DFT results

We ran DFT (PBEsol) on the jump of one solute Ag atom into a neighboring Ru vacancy in Ru (P63/mmc) (2.7 Å jump with fractional vector 1, 1, 0) (remark: not checked against measurements) and found that its energy barrier E_b is 1.48 eV. When the jump of one host Al atom into a neighboring Al vacancy in Ni5Al3 (Cmmm) (3.28 Å jump with fractional vector 0, -0.44, 0, from the 4j Al site to an equivalent one, with the a axis shorter than b) is calculated with RPBE (remark: not checked against measurements), the energy barrier E_b is 2.75 eV. We ran r2SCAN meta-GGA on the hop of a host Si atom into an adjacent Si vacancy in orthorhombic LuSi (lutetium monosilicide) (Cmcm) (4.13 Å jump with fractional vector -1, 0, 0) (remark: not checked against measurements) and found that its energy barrier E_b is 4.27 eV. We ran DFT (PBEsol) on the exchange of a solute Sn atom with a neighboring Nb vacancy in cubic Nb (niobium) (Im-3m) (2.86 Å jump with fractional vector 0.5, 0.5, 0.5) (remark: not checked against measurements) and found that its energy barrier E_b is 0.77 eV.